Al2BNP2 in Cm was studied in MACE-MPA-0 (machine-learned potential), where its elastic Debye temperature θD equals 588.8 K.

Within optB88-vdW, CaPt4Ag in F-43m is found to have an average volume per atom of 18 Å^3/atom.

Within GGA-PBEsol, Li2Sc2STe3 in C2 is found to have a formation energy from the elements of -1.1 eV per atom.

Within MACE-MPA-0 (machine-learned potential), TiRh2NiB in P4/mmm (remark: without LO-TO splitting) is found to have a top zone-centre optical mode of 614 cm-1.